Calculated properties

At the PET-MAD-S 1.6 (machine-learned potential) level, WO3 (P4/nmm) (+2% uniaxial strain along [110]) shows a lowest optical phonon at the zone centre (negative if imaginary) of -240.9 cm⁻¹.